Simulation summary

We ran DFT-PBEsol on fluorite-type SrCl$_{2}$ (remark: without LO-TO splitting) and found that its highest optical phonon frequency at Γ is 180 cm^-1.
We ran DFT-PBEsol on B2 ZnAu (space group Pm-3m) and found that its unit-cell edge length a is 3.129 angstrom, its crystal density is 14.23 g/cm3 and its ⟨d$_{NN}$⟩ is 2.709 angstrom. In experiments on ZnAu (Pm-3m), a = 3.15 Å (β' cP2).
We ran PET-OMAD-S (machine-learned potential) on Ta2NbN3 (space group P-6m2) and found that its bulk elastic modulus is 309 GPa.
We ran SevenNet-0 (machine-learned potential) on TiNb$_{2}$C$_{3}$ (space group P-3m1) and found that its bulk elastic modulus is 281 GPa.
When ordered AlP$_{0.5}$As$_{0.5}$ (space group P3m1) (+1.2% biaxial strain in the (11-20) plane) is calculated with PET-OMat-S+D3(BJ) (machine-learned potential), the atomic volume is 22 Å3/atom.
When HgMg2S3 (space group P3m1) is calculated with PET-OMAD-S (machine-learned potential), the isotropic shear modulus μ (Hill approximation) is 16.03 GPa, the modulus of elasticity (Hill average) is 43.96 GPa, the c$_{11}$ is 83.65 GPa, the c$_{12}$ is 46.79 GPa, the c$_{13}$ is 40.94 GPa and the c$_{33}$ is 86.26 GPa.
When rock-salt HfC (space group Fm-3m) (+3% uniaxial strain along [001], other dimensions held) is calculated with DFT-PBE, the ρλ product along [001] is 26.80 10⁻¹⁶ Ω m², the ΔE vs. the undeformed cell is 15.84 meV per atom and the σ (uniaxial, tension positive) is 12.86 GPa.
We ran DFT (LDA) on Ga2AlP2Sb (space group I-4m2) (on the lattice of Ga2AlP2As) and found that its hole conductivity effective mass (directional harmonic mean) is 0.200 m_e.